DFT results

| formula | space group | case | method | remark | result | experimental value |
|---|---|---|---|---|---|---|
| ZrNbSi2 | Pmmm | - | PBEsol | - | D_calc 6.064 g cm⁻³; mean nearest-neighbour distance 2.657 Å; unit cell dimension a 3.706 Å; unit-cell parameter b 3.808 Å; c-axis lattice parameter 4.663 Å; average distance from the Nb site to its 12 nearest neighbors 2.882 Å | - |
| Cu3S2Se | #156 | - | PBEsol | - | average DOS within approximately ±0.4 eV of the Fermi level 0.788 states/eV per atom | - |
| fcc Cu | - | - | GFN1-xTB (tight binding) | - | shear modulus (VRH average) 19.02 GPa; VRH-averaged elastic modulus E 52.44 GPa; elastic modulus C11 87.63 GPa; elastic modulus C12 64.15 GPa; elastic modulus C44 26.28 GPa; Poisson's ratio (Voigt–Reuss–Hill average) 0.379 | shear modulus = 45 GPa (fcc), Young's modulus = 120 GPa (hard drawn), C11 = 168.4 GPa (cubic, single crystal, 298 K), C12 = 122.1 GPa (single crystal, 298 K), C44 = 75.4 GPa (single crystal, 298 K, adiabatic), Poisson's ratio = 0.33 (fcc, approximate) |
| InSc2N3 | #164 | under biaxial strain of -0.8% in the (0001) plane | LDA | - | computed direct gap E_g,dir 1.968 eV | - |
| In5P2Sb3 | Imm2 | +1% uniaxial strain along [010] | r2SCAN | - | distance from phosphorus to the furthest atom in its first coordination sphere 2.626 Å; mean transverse strain ε_trans -0.258 % | - |
| ordered Ge0.5Si0.5O2 | #82 | under biaxial strain of -2% in the (001) plane | CHGNet 0.3.0 (machine-learned potential) | - | average volume per atom 15.4 Å^3/atom | - |
| trigonal Se | - | uniaxial strain ε = +1% along [11-20] | r2SCAN+D3(BJ) | doubtful | unit cell dimension a 4.312 Å | unstrained Se (metallic, hexagonal A8, P3121): a = 4.364, c = 4.959 Å (298 K) |
| ordered RbBr0.8I0.2 | #123 | 1.5 GPa | HSE06@PBE | - | computed bandgap 4.58 eV | - |
| ScH2F | #123 | - | r2SCAN | - | average volume per atom 15.1 Å^3/atom | - |
| Cs2AuCuO4 | Amm2 | - | LDA+U | - | average volume per atom 21.3 Å^3/atom | - |
| In2GaP2As | #156 | under biaxial strain of +2% in the (10-10) plane | PET-OMAD-S (machine-learned potential) | - | strain energy 7.200 meV per atom; ⟨σ_∥⟩ (tension positive) 2.288 GPa | - |
| ZrMoSi4 | #22 | - | PBEsol | - | D_calc 5.640 g cm⁻³; mean nearest-neighbour distance 2.555 Å; unit cell dimension a 4.817 Å; unit-cell parameter b 8.441 Å; c-axis lattice parameter 8.676 Å; average distance from the Zr site to its 14 nearest neighbors 2.876 Å | - |
| Ni3TeO6 | R3 | -2% biaxial strain in the (0001) plane | PBEsol | doubtful: the gap is so narrow that the bands may be inverted | direction-averaged hole mass m_h (harmonic mean) 2.510 m₀ | - |
| ordered In0.75Ga0.25As | #8 | - | AM05 | doubtful: it includes the strain energy of another functional's geometry | formation energy -0.21 eV per atom | - |
| Ge3C | #115 | - | r2SCAN | - | average DOS within approximately ±0.2 eV of the Fermi level 0.058 states/eV per atom; shear modulus (VRH average) 76.99 GPa; VRH-averaged elastic modulus E 186.1 GPa; elastic modulus C11 204.2 GPa; elastic modulus C12 46.86 GPa; elastic modulus C13 63.88 GPa | - |
| hexagonal CdSe | - | - | PBE+D4 | - | effective mass of electrons 0.06 m₀ | electron mass = 0.13 m_e (mean value) |
| ZrAg2 | I4/mmm | - | PBE | - | average DOS within approximately ±0.2 eV of the Fermi level 0.573 states/eV per atom; average Fermi velocity 2.482 10⁵ m/s | - |
| ordered Cd0.25Zn0.75Te | #156 | under biaxial strain of +2.4% in the (0001) plane | bond-order (force field) | - | strain energy 7.699 meV per atom; ⟨σ_∥⟩ (tension positive) 1.701 GPa | - |
| NaFeHfO4 | Pmc21 | - | PBE+U | - | unit cell dimension a 3.128 Å; unit-cell parameter b 11.09 Å; c-axis lattice parameter 9.462 Å | - |
| LiMn2O4 | #74 | - | PBE+U | - | maximum site-projected spin moment 3.890 Bohr magnetons | - |
| RbV8O16 | #2 | - | PBE+U | - | maximum site-projected spin moment 1.490 Bohr magnetons | - |
| Y6Ni16Si7 | #225 | - | PBE | - | formation energy -0.68 eV per atom | - |
| ordered MoS0.5Se1.5 | #156 | under biaxial strain of -1.5% in the (0001) plane | LDA | - | computed direct gap E_g,dir 1.437 eV | - |
| alpha-quartz SiO2 | - | under biaxial strain of -1% in the (0001) plane | PET-OMAD-S (machine-learned potential) | - | strain energy 0.666 meV per atom; ⟨σ_∥⟩ (tension positive) -0.826 GPa | - |